DFT results

r2SCAN+rVV10 gives the band of the rock of CH3 bonded to Si (the highest in wavenumber of 3 such; 3 modes per cell) at the reacting site after the step O-H* + SiMe3(NMe2) → O-SiMe3* + HNMe2 on hydroxylated monoclinic HfO2(-111), with 2.3 terminal OH and 2.3 bridging OH per nm² (1.3 nm² cell) (remark: not checked against measurements; the product may have lower forms) a surface-normal component of the infrared intensity per cell of 0.5 km/mol.